Computed values

We ran GGA-PBE on Zr3Ti2Si3 (space group P63/mcm) and found that its electronic DOS in a window of about ±0.4 eV centered on the Fermi energy is 0.604 states/eV per atom.
When the (100) ordered GaP₀.₅As₀.₅ surface (space group #31) (5.9 Å slab) is calculated with MS2, the electron affinity χ is 4.51 eV.
We ran rev-vdW-DF2 on a two-dimensional structure of MoSeTe (space group #186) (2 layers thick) and found that its average nearest-neighbor distance is 2.611 Å, its distance between the outermost atomic planes is 10.31 Å and its average layer-to-layer distance is 6.816 Å.
We ran GGA-PBEsol on Ca3NbO4 (space group Pm-3m) and found that its cell parameter a is 4.626 Å.